First-principles data

MgWN2 in P63/mmc by DD-r2SCANH with spin-orbit coupling -> bandgap difference (lowest direct − fundamental, DD-r2SCANH) 0.58 eV
monoclinic Ta₁₇TiMnLi₁₇O₃₆ in Cm, monoclinic by r²SCAN -> E_form -2.56 eV atom⁻¹
tetragonal Zr₂₁Lu₆C₂₆ in I4mm, tetragonal by r²SCAN -> net magnetization 0.02 Bohr magnetons per atom
Mg3WO6 in R-3, compare: mixture by PBEsol against the same mixture relaxed again -> energy above the competing phase assemblage at the GGA-PBEsol level 29 meV/atom
CoOsAl2 in Fm-3m by r²SCAN -> E_form -0.50 eV atom⁻¹
HfSiO4 in I41/amd, N on O's site by r2SCAN, against HSE06's band edges -> position of the defect's donor level below E_CBM 5.90 eV, EA − EV 2.61 eV, depth of the deepest nitrogen defect level 2.61 eV
orthorhombic NiCo₂Nb₃Si₃(021) surface in Pnma, orthorhombic by r²SCAN -> surface energy 2.91 J m⁻²
orthorhombic NiCu₂Ge(001) surface in Pmmn, orthorhombic, no spin by r²SCAN -> workfunction 4.64 eV